## N at the Σ3 (111)[1-10] symmetric tilt grain boundary (coherent twin) in fcc Ir, interstitial, 3.12 solute atoms per nm²
LAK + Landauer transport results
remark: the same calculation in r2SCAN missed its lab check on pure metals' clean boundaries; may not be converged
impurity-induced excess boundary resistance (resistance × area): 0.243 fΩ m²
specific resistance (resistance × area): 0.343 fΩ m²
mean electron reflection probability: 38.9 %
G/A (Landauer): 1.134 ×10¹⁵ S/m²

## B at the Σ13 (510) symmetric tilt boundary with a [001] tilt axis in bcc tungsten, interstitial, 1.3 solute atoms per nm²
PBEsol + Landauer transport results
remark: the same calculation in r2SCAN missed its lab check on pure metals' clean boundaries; may not be converged
impurity-induced excess boundary resistance (resistance × area): -0.052 fΩ m²
specific resistance (resistance × area): 0.703 fΩ m²
mean electron reflection probability: 40.3 %
G/A (Landauer): 0.5740 ×10¹⁵ S/m²